substitutional Al on the Si sublattice at the (211) twin boundary in C11b MoSi2, solute on the roomiest Si site, 0.85 nm² of boundary per solute atom by r²SCAN (remark: not checked against measurements) → solute segregation energy, referenced to a substitutional site in bulk MoSi2 (negative values favour segregation) -0.67 eV